amorphous In-Ga-Zn-O (In:Ga:Zn = 3:1:2), O atom (bonded to 3 In; to 3 In and 1 Zn without the defect; 2.82 Å from the defect) at interstitial H (charge -1; as H on metal; nearest metals In at 1.8 Å, In at 2.1 Å, Zn at 2.6 Å, Ga at 3.1 Å and In at 3.2 Å)
functional: LAK on r²SCAN geometries
remark: such values missed their lab check; a learned potential made the glass; usually not the lowest form at this charge
oxygen-17 quadrupolar coupling C_Q: 4.45 MHz

amorphous Si3N4 with 4.3 NH2 and 4.3 NH per nm², reaction N-H* + Ru(PhEt)(Et-chd) → N-Ru(Et-chd)(PhEt·H)* (Ru(PhEt)(Et-chd) = (1-ethyl-1,4-cyclohexadiene)(ethylbenzene)ruthenium) at a full inhibitor layer of acetylacetone (enol) (bound by Hacac + NH2* → C5H7O2* + NH3; 3.4 per nm²), less one molecule per cell,, 1.16 nm² cell
functional: optB88-vdW//r²SCAN+rVV10
remark: not checked against measurements; its edge-sharing tetrahedra may be unusually reactive; one patch of a glass that a learned potential made; the slab has a lower form
reaction energy from the separated reactants to the adsorbed products: 1.49 eV

Au_3 on tetragonal W2N (β-Mo2N type), clean (001) surface, lowest in energy among the flat-lying isomers
functional: GGA-PBEsol
remark: the surface is metastable, as it has a lower form; the flat form isn't level
minimum Au–Au distance within the cluster: 2.59 angstrom
d_min(W_surf): 2.64 angstrom
qB(cluster): -1.36 e
sum of the Hirshfeld spin moments of the cluster atoms: 0.0 μ_B
adhesion energy relative to the free cluster frozen in its supported geometry (positive = bound): 7.89 eV

zinc-blende GaAs [F-43m], Ga-site vacancy, total magnetic moment 1 μB for q = -2 and 0 μB for q = -3
functional: HSE
remark: such values missed their lab check
effective vibrational quantum ħΩ at charge -2 along the generalized coordinate Q between charge states -2 and -3: 11 meV
ΔE_rel at q = -3, initial geometry q = -2: 0.25 eV
Huang–Rhys factor in charge state -3, starting from the geometry of charge state -2: 18
effective vibrational quantum ħΩ at charge -3 along the generalized coordinate Q between charge states -2 and -3: 14 meV
free-to-bound emission linewidth at 0 K (electron capture in charge state -2): 0.15 eV